Simulation summary

RPBE-D3//r2SCAN+rVV10 gives O2 on H-covered GaN(0001) where H occupies 3/4 of the top-layer Ga atoms (coverage 0.95 per nm², reacted: O2H (with H from the surface, on Ga)) (remark: not checked against measurements; the slab has an unscreened polarization field; other products may be lower) a reactive adsorption energy from the gas (negative if exothermic) of -1.99 eV.